* NiAl (CsCl prototype), Σ5 (210)[001] symmetric tilt GB, W on Al site, solute at the most compressed Al site of the GB, 1 atom per 0.73 nm²: r2SCAN (remark: not checked against measurements) segregation energy from a substitutional site in bulk NiAl (negative if bound) -0.27 eV
* Ru substituting for Ni at the coincidence interface of NiAl(110) with Ru(0001), solute on the most compressed Ni position, 1 solute per 0.93 nm² of interface area, 8:15 surface unit-cell matching, 30° relative rotation, Ru strains -0.2% and -2.2%: r2SCAN (remark: not checked against measurements; an idealized interface, with no sites tried inside the Ru) segregation energy from a substitutional site in bulk NiAl (negative if bound) -0.12 eV